Calculated properties

Compound & Space group & Theory & States at the Fermi level [per eV per atom] \\
\hline
BaSrAl₂Ge₂ & P-3m1 & DFT-r2SCAN & 0.43 \\
RhRuTe₆ & P-1 & r²SCAN+rVV10 & 0.47 \\
CuAuGa₂Se₄ & I-42m & DFT-r2SCAN & 0.005 \\
Ni5Pt6 & P2/m & DFT-r2SCAN & 0.89 \\